Task: estimate the r2SCAN meta-GGA result for the 12 O atoms (those within 4 Å of the defect) at an O vacancy holding one H (charge +1; as H on metal; the missing O was bonded to 1 In and 2 Zn; nearest metals Zn at 1.8 Å, Zn at 1.9 Å, In at 2.0 Å, In at 3.2 Å and In at 3.7 Å) in non-crystalline In-Zn oxide of metal composition In:Zn = 5:1 (remark: not checked against measurements; a learned potential made the glass; without the cell's charged background, about 0.2 eV higher per unit of positive charge).
Answer: mean initial-state chemical shift in O 1s binding energy with respect to the same sites in the defect-free host 0.07 eV

Q: What does r2SCAN meta-GGA give for the 13 O atoms (those within 4 Å of the defect) at an O vacancy (charge +2; the missing O was bonded to 2 In and 1 Ga; nearest metals Ga at 2.1 Å, In at 2.4 Å, In at 2.4 Å, Zn at 2.9 Å and In at 3.5 Å) in amorphous In-Ga-Zn oxide (In:Ga:Zn = 10:1:1) (remark: not checked against measurements; a learned potential made the glass; without the cell's charged background, about 0.2 eV higher per unit of positive charge)?
A: The mean initial-state chemical shift in O 1s binding energy with respect to the same sites in the defect-free host is 0.08 eV.

Q: What does r2SCAN meta-GGA give for the 12 O atoms (those within 4 Å of the defect) at an O vacancy holding one H (charge +1; as H on metal; the missing O was bonded to 2 Ga and 1 Zn; nearest metals Ga at 1.8 Å, Ga at 1.9 Å, Zn at 2.2 Å, Ga at 2.9 Å and Zn at 3.4 Å) in amorphous In-Ga-Zn oxide (In:Ga:Zn = 1:3:2) (remark: not checked against measurements; a learned potential made the glass; without the cell's charged background, about 0.2 eV higher per unit of positive charge)?
A: The mean initial-state chemical shift in O 1s binding energy with respect to the same sites in the defect-free host is 0.08 eV.

Task: estimate the r2SCAN meta-GGA result for the 12 O atoms (those within 4 Å of the defect) at an O vacancy (charge +2; the missing O was bonded to 4 In; nearest metals In at 2.0 Å, In at 2.6 Å, In at 2.6 Å, In at 2.7 Å and In at 3.6 Å) in amorphous 4:1:1 indium-gallium-zinc oxide (remark: not checked against measurements; a learned potential made the glass; includes a lasting rearrangement of the glass; without the cell's charged background, about 0.2 eV higher per unit of positive charge).
Answer: mean initial-state chemical shift in O 1s binding energy with respect to the same sites in the defect-free host 0.03 eV

Task: estimate the r2SCAN meta-GGA result for the 12 O atoms (those within 4 Å of the defect) at an O vacancy (charge 0; the missing O was bonded to 3 In and 1 Zn; nearest metals In at 1.7 Å, Zn at 1.9 Å, In at 2.5 Å, In at 2.6 Å and In at 3.2 Å) in amorphous 2:1:3 indium-gallium-zinc oxide (remark: not checked against measurements; a learned potential made the glass; includes a lasting rearrangement of the glass).
Answer: mean initial-state chemical shift in O 1s binding energy with respect to the same sites in the defect-free host 0.07 eV

Task: estimate the r2SCAN meta-GGA result for the 12 O atoms (those within 4 Å of the defect) at an O vacancy (charge 0; the missing O was bonded to 2 Ga and 1 Zn; nearest metals Ga at 1.6 Å, Ga at 1.6 Å, Zn at 2.3 Å, Ga at 2.9 Å and Ga at 3.2 Å) in non-crystalline Ga-Zn oxide of metal composition Ga:Zn = 5:1 (remark: not checked against measurements; a learned potential made the glass).
Answer: mean initial-state chemical shift in O 1s binding energy with respect to the same sites in the defect-free host 0.01 eV

Q: What does r2SCAN meta-GGA give for the 12 O atoms (those within 4 Å of the defect) at an O vacancy (charge +2; the missing O was bonded to 2 In and 2 Ga; nearest metals Ga at 2.0 Å, Ga at 2.1 Å, In at 2.6 Å, In at 2.7 Å and In at 3.6 Å) in amorphous In-Ga oxide (In:Ga = 3:1) (remark: not checked against measurements; a learned potential made the glass; without the cell's charged background, about 0.2 eV higher per unit of positive charge)?
A: The mean initial-state chemical shift in O 1s binding energy with respect to the same sites in the defect-free host is 0.14 eV.

Q: What does r2SCAN meta-GGA give for the 13 O atoms (those within 4 Å of the defect) at interstitial H (charge -1; as H on metal; nearest metals In at 1.8 Å, Ga at 1.9 Å, Ga at 2.6 Å, In at 2.7 Å and Ga at 3.2 Å) in non-crystalline In-Ga oxide of metal composition In:Ga = 1:2 (remark: not checked against measurements; a learned potential made the glass; usually not the lowest form at this charge; without the cell's charged background, about 0.2 eV higher per unit of positive charge)?
A: The mean initial-state chemical shift in O 1s binding energy with respect to the same sites in the defect-free host is -0.15 eV.